Q: What does MACE-MPA-0 (machine-learned potential) give for NiTa<sub>2</sub>V<sub>3</sub> (R-3m, #166) (remark: without LO-TO splitting)?
A: The highest phonon wavenumber at q = 0 (without LO–TO splitting) is 239 cm^-1.

Task: estimate the HISS result for Sc<sub>3</sub>Si<sub>2</sub> (P4/mbm, #127).
Answer: density of states within about 0.2 eV of the Fermi energy 0.668 states/eV per atom

Q: What does SevenNet-l3i5 (machine-learned potential) give for Mg<sub>2</sub>TiZn<sub>6</sub> (P6/mmm, #191)?
A: The lowest q = 0 optical phonon frequency ν<sub>opt</sub> (minus sign if imaginary) is 53.84 cm^-1.

Task: estimate the r2SCAN result for NiCo3GeSi3 (R3).
Answer: D<sub>calc</sub> 7.397 g/cc, average nearest-neighbor distance 2.314 Å, a-axis length 6.272 Å, c-axis lattice parameter 7.758 Å and average Ni-site bond length (13 nearest neighbors) 2.546 Å

Task: estimate the PET-OMAD-S (machine-learned potential) result for MoTa3 (Immm) (at 8 GPa) (remark: without LO-TO splitting).
Answer: highest phonon wavenumber at q = 0 (without LO–TO splitting) 238 cm^-1

Q: What does r2SCAN give for Au<sub>2</sub>InZr<sub>3</sub> (P4/mmm, #123)?
A: The V/N is 20.3 A^3/atom.

Task: estimate the PBEsol result for Sc2O2S (P-3m1) (remark: without LO-TO splitting).
Answer: highest phonon wavenumber at q = 0 (without LO–TO splitting) 507 cm^-1

Task: estimate the PET-OMAD-S (machine-learned potential) result for ZnSnO3 (R32).
Answer: lowest q = 0 optical phonon frequency ν<sub>opt</sub> (minus sign if imaginary) 94.57 cm^-1, directionally averaged lattice thermal conductivity κ<sub>L</sub> at 300 K 5.471 W/m-K, κ<sub>L</sub> (⊥ c, 300 K) 5.165 W/m-K, lattice thermal conductivity in the c direction at 300 K 6.084 W/m-K and orientation-averaged phonon thermal conductivity at 300 K for isotopically pure material 5.530 W/m-K

Task: estimate the r2SCAN result for KNa2Cu3P2 (R-3m).
Answer: formation energy -0.44 eV atom⁻¹

Task: estimate the HSE06 result for Au<sub>4</sub>Ga<sub>3</sub>Hf<sub>4</sub>In (P-43m, #215).
Answer: V/N 20.7 A^3/atom

Task: estimate the vdW-DF2 result for Fe2Co (Cmmm).
Answer: V/N 12.2 A^3/atom

Q: What does r2SCAN give for Ba<sub>2</sub>GeO<sub>6</sub>Si (P2<sub>1</sub>, #4)?
A: The directionally averaged hole effective mass (harmonic mean) is 4.790 m_e, the highest Gamma-point phonon wavenumber of the calculated cell is 1004 cm^-1 and the mixing energy relative to BaSiO<sub>3</sub> and BaGeO<sub>3</sub> in the P212121 structure is 3.534 meV/atom.

Q: What does RS-DDH give for Br<sub>5</sub>H<sub>2</sub>In (P1, #1)?
A: The computed band gap is 5.22 eV.

Q: What does SevenNet-0 (machine-learned potential) give for B<sub>2</sub>InLa<sub>2</sub>N<sub>2</sub>Ni (P-4m2, #115)?
A: The Voigt–Reuss–Hill shear modulus is 47.19 GPa, the E<sub>VRH</sub> is 127.6 GPa, the second-order elastic constant C<sub>11</sub> is 192.1 GPa, the second-order elastic constant C<sub>12</sub> is 126.3 GPa, the second-order elastic constant C<sub>13</sub> is 103.4 GPa and the second-order elastic constant C<sub>33</sub> is 244.6 GPa.

Q: What does GLLB-SC give for KO<sub>3</sub>Ta (R-3, #148)?
A: The computed band gap is 7.20 eV.
Experiment gives KO3Ta (cubic perovskite, Pm-3m) a band gap of 3.57 eV (electroreflectance).

Task: estimate the r2SCAN result for HfPt<sub>4</sub>W (Pmmm, #47).
Answer: density of states within about 0.2 eV of the Fermi energy 0.461 states/eV per atom, Voigt–Reuss–Hill shear modulus 105.8 GPa, E<sub>VRH</sub> 279.7 GPa, ν<sub>VRH</sub> 0.322, polycrystalline P-wave velocity 4.503 km/s and transverse sound velocity v<sub>t</sub> of the polycrystalline aggregate 2.309 km/s

Task: estimate the HSE06 result for Ag<sub>2</sub>Hf (P4/nmm, #129).
Answer: bulk modulus B 98 GPa

Task: estimate the GFN1-xTB (tight binding) result for W2NbS3Se3 (Cm).
Answer: density of states within about 0.2 eV of the Fermi energy 0.613 states/eV per atom

Task: estimate the HSE06 result for wurtzite CdSe (P6<sub>3</sub>mc, #186) ((10-10) biaxial strain, ε = -2%).
Answer: c-axis lattice parameter 6.946 Å, D<sub>calc</sub> 5.584 g/cc, average nearest-neighbor distance 2.643 Å, shortest Cd–neighbor distance in the first coordination shell 2.643 Å, longest Cd–X distance (X = first-shell neighbor) 2.653 Å and strain along the (10-10) plane normal 2.147 %
Measurements on unstrained CdSe (P63mc) find a density of 5.66 g/cm³. Measurements on unstrained CdSe (hexagonal, P63mc) find a = 4.309, c = 7.034 Å.

Q: What does MACE-MPA-0 (machine-learned potential) give for AsNNb<sub>3</sub> (Pm-3m, #221)?
A: The bulk modulus B is 258 GPa.

Task: estimate the HSE06 result for CrNbO<sub>6</sub>Sr<sub>2</sub> (C2/m, #12) (uniaxial strain ε = +3% along [010]) (remark: not the ground state; without LO-TO splitting).
Answer: highest phonon wavenumber at q = 0 (without LO–TO splitting) 844 cm^-1

Q: What does r²SCAN+rVV10 give for Ti4WNi3 (P4/mmm)?
A: The V/N is 13.9 A^3/atom.

Q: What does SevenNet-l3i5 (machine-learned potential) give for Ga<sub>2</sub>PtRhTi<sub>2</sub> (P-6m2, #187)?
A: The Voigt–Reuss–Hill shear modulus is 23.63 GPa, the E<sub>VRH</sub> is 67.77 GPa, the second-order elastic constant C<sub>11</sub> is 237.4 GPa, the second-order elastic constant C<sub>12</sub> is 192.8 GPa, the second-order elastic constant C<sub>13</sub> is 124.8 GPa and the second-order elastic constant C<sub>33</sub> is 206.7 GPa.

Task: estimate the r2SCAN result for LaO<sub>8</sub>Ta<sub>2</sub>Y (P2, #3) ((001) biaxial strain, ε = +1.2%).
Answer: a-axis length 5.276 Å, lattice parameter b 5.671 Å, c-axis lattice parameter 5.351 Å, D<sub>calc</sub> 7.494 g/cc, average nearest-neighbor distance 1.993 Å and shortest Ta–neighbor distance in the first coordination shell 1.871 Å

Q: What does mBJ give for As<sub>4</sub>BeCdGe<sub>2</sub> (I-4, #82)?
A: The computed band gap is 0.94 eV.

Q: What does PET-OMAD-S (machine-learned potential) give for In<sub>2</sub>NbTi (P4/mmm, #123)?
A: The formation energy is -0.11 eV atom⁻¹.

Task: estimate the r2SCAN result for BaCa<sub>2</sub>SrTe<sub>6</sub>Zn<sub>2</sub> (Amm2, #38).
Answer: static dielectric constant ε<sub>0</sub> 13.5

Task: estimate the r2SCAN result for Cu.
Answer: a-axis length 3.576 Å, D<sub>calc</sub> 9.231 g/cc, average nearest-neighbor distance 2.529 Å, shortest Cu–neighbor distance in the first coordination shell 2.529 Å and longest Cu–X distance (X = first-shell neighbor) 2.529 Å
When it is measured, a = 3.61 Å (fcc, 298 K) and the density is 8.93 g/cm³ (cubic, 298 K).

Task: estimate the PET-MAD-S 1.6+D3(BJ) (machine-learned potential) result for cubic S<sub>2</sub>Ti (Fd-3m, #227) ((110) biaxial strain, ε = -1.5%).
Answer: strain energy E<sub>s</sub> 3.363 meV/atom and half-trace of the in-plane stress tensor (compression negative) -1.906 GPa

Q: What does WC give for zinc-blende HgTe ((001) biaxial strain, ε = -2.4%)?
A: The strain energy E<sub>s</sub> is 5.475 meV/atom and the half-trace of the in-plane stress tensor (compression negative) is -1.051 GPa.

Q: What does PBEsol give for PbTa<sub>2</sub> (I4/mmm, #139)?
A: The V/N is 19.4 A^3/atom.

Q: What does vdW-DF-cx give for Ni<sub>2</sub>ReTi<sub>3</sub> (P4/mmm, #123) (uniaxial strain ε = +3% along [100])?
A: The V/N is 13.9 A^3/atom.